According to DFT (LDA), neutral antisite Sb on the Mg sublattice (Sb$_{Mg}$) (next to 2 Ag and 10 Mg) in AgMg$_{14}$Sb [P$\bar{6}$m2, #187] (relative to the pure elements, supercell of 32 atoms) (remark: doubtful: it includes the strain energy of another functional's geometry) has a defect formation enthalpy ΔH$_{f}$ of -0.39 eV.
According to r²SCAN+rVV10, a neutral Cl vacancy in hexagonal LaCl3 [P63/m] (24-atom cell, La-rich) (remark: doubtful: it includes the strain energy of another functional's geometry) has a defect formation enthalpy ΔH$_{f}$ of 0.59 eV.